DFT results

Au2 Be1 F1 H1 O4 in P2_1/m by HSE06 => calculated electronic band gap 3.05 eV
Cs2 Ge2 O7 Si1 in C2 by HSE06 => calculated electronic band gap 5.10 eV
O5 Ti1 Tl2 in Pnma by DD-r2SCANH with spin-orbit coupling => calculated electronic band gap 2.18 eV
In1 K1 O2 in R-3m by HSE06 => calculated electronic band gap 3.73 eV
Sr9Sn3O2 in P-3m1 by G0W0 with spin-orbit coupling => calculated electronic band gap 0.38 eV
Tl2Se (thallium(I) selenide) in P6_3/mmc by r2SCAN+rVV10 => calculated electronic band gap 0.00 eV
Ca2NBr (calcium nitride bromide) in R-3m by r2SCAN => calculated electronic band gap 2.80 eV
As1 Co1 Ge1 Ni1 in Pmn2_1 by r2SCAN => calculated electronic band gap 0.00 eV
Al1 F19 H20 Mg5 O21 Zn14 in P1 by DD-RSH-CAM with spin-orbit coupling => calculated electronic band gap 7.38 eV
Mg3TeO6 (magnesium orthotellurate) in Pna2_1 by HSE06 => calculated electronic band gap 4.78 eV
dmitryivanovite (monocalcium aluminate) by HSE06 => calculated electronic band gap 6.26 eV
TlAt (thallium astatide) in Cmcm by HSE06+D3 => calculated electronic band gap 1.92 eV